Calculated properties

Ho2SiO4Te (Pbcm) | DFT (r2SCAN) | bulk modulus B_0 125 GPa
cubic mercury aluminum oxide (HgAl2O4) (Fd-3m) | HSEsol | net magnetization 0.00 Bohr magnetons per atom
rhombohedral yttrium aluminum chromium fluoride (Y4Al3Cr3F30) (R-3) | DFT (r2SCAN) (remark: the magnetic order is undecided) | site magnetic moment (max.) 2.39 μB | μ_0M 0.06 T | min(E_non-FM) − E_FM -16 meV per magnetic atom
rhombohedral Zn2ScSbO6(10-14) surface (R3) | DFT (r2SCAN) (remark: may be polar) | surface formation energy 1.73 J/m²
triclinic indium molybdenum oxide (InMo3O6) (P1) | DFT (r2SCAN) | mass per unit volume 5.46 g cm⁻³ | energy of cohesion 5.38 eV/atom
LaBeB5 (P4mm) | DFT (r2SCAN) | modulus of elasticity in shear 97 GPa | Young's modulus 238 GPa
orthorhombic lithium niobium selenide (Li3NbSe4) (Pna21), (3 0 1) surface plane | r2SCAN+rVV10 (remark: may be polar) | surface formation energy 0.37 J/m²
ThB2O5 (P21/c) | DFT (r2SCAN) | enthalpy of formation -3.17 eV/atom
cubic titanium cobalt silicide (Ti4Co7Si4) (P-43m), elements: metals | DFT (r2SCAN) | formation energy E_f of the most favorable swap defect between two different elements 2.73 eV
tetragonal Rh2HfIn intermetallic (I4/mmm) | DFT (r2SCAN) | cell volume per atom 16.6 Å^3/atom
Ti6Ru6OsAl (R-3), (14-50) surface | DFT (r2SCAN) | surface formation energy 2.86 J/m²
Heusler Rh2MnSn | DFT (r2SCAN) | μ_0M 0.96 T | unsigned degree of spin polarisation at E_F 64 % | min(E_non-FM) − E_FM 60 meV per magnetic atom; vs expt.: saturation moment per atom 0.775 μB (L21, spontaneous magnetisation at 4.2 or 5 K)
tetragonal Na2CuSbS4 (I-42m) | r2SCAN+rVV10 | mass per unit volume 3.12 g cm⁻³ | formation energy ΔE_cp relative to the most competing phases 105 meV/atom | energy of cohesion 3.32 eV/atom
delafossite copper(I) aluminate (R-3m) | hybrid DFT (HSE06) | net magnetization 0.00 Bohr magnetons per atom
rhombohedral Fe3Ga2 intermetallic (R-3m) | DFT (r2SCAN) | enthalpy of formation -0.07 eV/atom
monoclinic V2Si4O13 (C2) | r2SCAN+U | modulus of elasticity in shear 21 GPa | Young's modulus 55 GPa